{"compound": "GaAl2P2Sb", "space_group": "P3m1", "method": "DFT (r2SCAN)", "volume [A^3/atom]": 23.2}